As2 B5 In1 P4 (space group P3m1, No. 156); HSE06; lowest q = 0 optical phonon frequency ν_opt (minus sign if imaginary): 32.28 cm^-1
mercuric fluoride (space group Pnma, No. 62); optB88-vdW; lowest q = 0 optical phonon frequency ν_opt (minus sign if imaginary): 38.92 cm^-1
TaNb2Au6 (space group R-3m); PET-MAD-S 1.6 (machine-learned potential); lowest q = 0 optical phonon frequency ν_opt (minus sign if imaginary): 43.49 cm^-1
NiCu3Ag2 (space group P-3m1), +2% uniaxial strain along [0001]; EAM (force field); lowest q = 0 optical phonon frequency ν_opt (minus sign if imaginary): 38.82 cm^-1
P1 Pt1 Sr1 (space group P-6m2, No. 187); r2SCAN; lowest q = 0 optical phonon frequency ν_opt (minus sign if imaginary): 107.0 cm^-1
alpha-VIr, uniaxial strain ε = +2.4% along [010]; SG4; lowest q = 0 optical phonon frequency ν_opt (minus sign if imaginary): 119.9 cm^-1
La2 Ru1 Zn3 (space group R-3m, No. 166); PBEsol; lowest q = 0 optical phonon frequency ν_opt (minus sign if imaginary): 74.54 cm^-1; basal-plane ρ_e-ph at 300 K: 68.03 μΩ·cm; phonon-limited resistivity along the c axis at 300 K: 103.4 μΩ·cm; electron-phonon coupling constant λ: 1.474; electronic mean free path at T = 300 K: 1.767 nm
Ca2 Co1 O3 (space group P-3m1, No. 164); PBEsol; lowest q = 0 optical phonon frequency ν_opt (minus sign if imaginary): 137.5 cm^-1
BaNi2P2 (space group I4/mmm), +3.6% biaxial strain in the (001) plane, other dimensions held; HSE06 (remark: doubtful: it relaxed to a cell whose proportions differ from the given one's by over 8%); lowest q = 0 optical phonon frequency ν_opt (minus sign if imaginary): -75.72 cm^-1
ordered Ga0.8Al0.2P0.2As0.8 (space group R3m, No. 160), -2.25% biaxial strain parallel to (0001), zero out-of-plane strain; r2SCAN; lowest q = 0 optical phonon frequency ν_opt (minus sign if imaginary): 47.68 cm^-1
ordered Mg0.5Zn0.5S0.25Se0.75 (space group P3m1, No. 156), uniaxial strain ε = +2% along [11-20]; r2SCAN; lowest q = 0 optical phonon frequency ν_opt (minus sign if imaginary): 40.30 cm^-1; mean electronic dielectric constant ε_∞: 5.067; n_avg (long-wavelength limit, mean over directions): 2.251
As1 Cl2 F1 (space group Cm, No. 8), pressure: 6 GPa; rVV10; lowest q = 0 optical phonon frequency ν_opt (minus sign if imaginary): 93.46 cm^-1
Ga1 Mn2 Si1 (space group P4/mmm, No. 123); PET-OMat-S (machine-learned potential); lowest q = 0 optical phonon frequency ν_opt (minus sign if imaginary): 120.1 cm^-1
Cu4 Te4 Zr1 (space group I-42m, No. 121); PBEsol; lowest q = 0 optical phonon frequency ν_opt (minus sign if imaginary): 61.24 cm^-1
Cd1 Pb4 Te5 (space group I4/mmm, No. 139); MACE-MPA-0 (machine-learned potential); lowest q = 0 optical phonon frequency ν_opt (minus sign if imaginary): -51.25 cm^-1
Be1 P2 Rb4 (space group R-3m, No. 166); r2SCAN; lowest q = 0 optical phonon frequency ν_opt (minus sign if imaginary): 40.61 cm^-1; lattice thermal conductivity (κ_xx + κ_yy + κ_zz)/3 at 300 K: 0.912 W/m-K; phonon thermal conductivity perpendicular to the c-axis at 300 K: 0.935 W/m-K; lattice thermal conductivity parallel to c (300 K): 0.868 W/m-K; Tr(κ_L)/3 at 300 K with zero isotopic mass variance: 0.914 W/m-K
Ag1 As2 Ga3 S2 (space group P-4m2, No. 115), at the lattice parameters of AgGa3As2Se2; HSE06; lowest q = 0 optical phonon frequency ν_opt (minus sign if imaginary): 40.64 cm^-1
Cu2 S1 Se3 Si1 Zn1 (space group Cm, No. 8), ε_biax = +0.8% in the (001) plane; PET-OMat-S+D3(BJ) (machine-learned potential); lowest q = 0 optical phonon frequency ν_opt (minus sign if imaginary): 58.02 cm^-1
As1 O4 Sb1 (space group I41/a, No. 88); SevenNet-l3i5 (machine-learned potential); lowest q = 0 optical phonon frequency ν_opt (minus sign if imaginary): -90.02 cm^-1
Li2 Mg1 Te4 Th1 (space group P2/m, No. 10); HSE06; lowest q = 0 optical phonon frequency ν_opt (minus sign if imaginary): 44.29 cm^-1
Br1 F2 Na1 (space group P63/mmc, No. 194), uniaxial strain ∥ [0001]: -1.5%, transverse dimensions constant; PBEsol; lowest q = 0 optical phonon frequency ν_opt (minus sign if imaginary): -38.41 cm^-1; mean electronic dielectric constant ε_∞: 2.459; n_avg (long-wavelength limit, mean over directions): 1.568; linear birefringence (e-ray index minus o-ray index): 0.257
MgGa2Se3Te (space group P1), +1.5% uniaxial strain along [010]; r2SCAN; lowest q = 0 optical phonon frequency ν_opt (minus sign if imaginary): 70.15 cm^-1; mean electronic dielectric constant ε_∞: 6.271; n_avg (long-wavelength limit, mean over directions): 2.504
H6 Ru1 Sr2 (space group Fm-3m, No. 225), ε_biax = +2% in the (001) plane; r2SCAN+D3(BJ)-ATM; lowest q = 0 optical phonon frequency ν_opt (minus sign if imaginary): 129.3 cm^-1; mean electronic dielectric constant ε_∞: 3.979; n_avg (long-wavelength limit, mean over directions): 1.995; linear birefringence (e-ray index minus o-ray index): -0.007
ordered Zr1.5Ti1.5Te2 (space group Amm2, No. 38), uniaxial strain ε = -1% along [100]; rVV10; lowest q = 0 optical phonon frequency ν_opt (minus sign if imaginary): 60.11 cm^-1